Simulation summary

Compound; System; Method; Remark; Result
gas-phase reaction AlH2(Me-amd) → AlH2(CH3) + CH3NCNCH3; Me-amd: N,N'-dimethylacetamidinate; r²SCAN+rVV10//PBE0-D3(BJ); not checked against measurements; ΔH_rxn at 298 K 274.1 kJ mol⁻¹
gas-phase reaction GeH3(NMe2) → GeH4 + MeN=CH2; -; ωB97M-V//PBE0-D3(BJ); not checked against measurements; "heat of reaction at 298 K (ΔH, negative if exothermic) 87.8 kJ mol⁻¹; ΔG (298 K, 1 bar) 46 kJ mol⁻¹; ΔG (500 K, 1 bar) 17 kJ mol⁻¹; ΔG (700 K, 1 bar) -11 kJ mol⁻¹"
gas-phase reaction Ge(iPr-amd)2 + H2O → Ge(OH)(iPr-amd) + HiPr-amd; iPr-amd: N,N'-diisopropylacetamidinato; r²SCAN-D4//PBE0-D3(BJ); not checked against measurements; heat of reaction at 298 K (ΔH, negative if exothermic) -22.3 kJ mol⁻¹
gas-phase reaction Zn(C2H5)I → Zn(C2H5) + I; -; r²SCAN+rVV10//PBE0-D3(BJ); not checked against measurements; ΔH_rxn at 298 K 328.2 kJ mol⁻¹
gas-phase reaction Mo(NEtMe)4 → MoH(NEtMe)3 + MeN=CHMe; -; ωB97M-V//PBE0-D3(BJ); "not checked against measurements; a ground state's spin is unsure"; "heat of reaction at 298 K (ΔH, negative if exothermic) 151.6 kJ mol⁻¹; ΔG (298 K, 1 bar) 87 kJ mol⁻¹; ΔG (500 K, 1 bar) 41 kJ mol⁻¹; ΔG (700 K, 1 bar) -5 kJ mol⁻¹"
the gas-phase reaction Nb((CH3)3CN)(N(CH3)2)3 → Nb((CH3)3CN)(N(CH3)2)2 + N(CH3)2; -; r²SCAN-D4//PBE0-D3(BJ); not checked against measurements; ΔH_rxn at 298 K 324.6 kJ mol⁻¹
gas-phase reaction Se(OEt)2 → SeH(OEt) + MeCHO; -; PBE0-D3(BJ); not checked against measurements; "heat of reaction at 298 K (ΔH, negative if exothermic) 22.3 kJ mol⁻¹; entropy of reaction, ΔS_rxn (T = 298 K, P = 1 bar) 183 J/(mol K)"
gas-phase oxidative addition Ru(cod)(CO)2 + SiH4 → RuH(SiH3)(cod)(CO)2; cod: 1,5-cyclooctadiene; PW6B95-D3(BJ)//ωB97X-D3(BJ); "the same calculation in ωB97M-V missed its lab check on transition metals' reaction enthalpies; the path may end in a higher isomer of the product"; heat of reaction ΔH at 298 K -111.9 kJ mol⁻¹
gas-phase reaction MoO2Br2 + SiH(OSiH3)3 → MoO2(Si(OSiH3)3)Br + HBr; "second reactant: a molecular model of a hydride; surface modeled: silica"; PW6B95-D3(BJ)//ωB97X-D3(BJ); "not checked against measurements; a species has a lower, rearranged form"; heat of reaction ΔH at 298 K 119.4 kJ mol⁻¹
gas-phase reaction of Mo(CO)5 with H2O giving the oxidative-addition product MoH(OH)(CO)5; -; r²SCAN-D4//ωB97X-D3(BJ); the same calculation in ωB97M-V missed its lab check on transition metals' reaction enthalpies; heat of reaction ΔH at 298 K 28.1 kJ mol⁻¹
gas-phase reaction Sc(MeCp)3 → Sc(MeCp)2 + MeCp; -; ωB97M(2)//PBE0-D3(BJ); not checked against measurements; ΔH_rxn at 298 K 313.2 kJ mol⁻¹
the gas-phase ligand exchange SiH3N(CH3)2 + Al(CH3)3 → SiH3CH3 + Al(N(CH3)2)(CH3)2; -; PBE0-D3(BJ)//ωB97X-D3(BJ); not checked against measurements; heat of reaction ΔH at 298 K -49.3 kJ mol⁻¹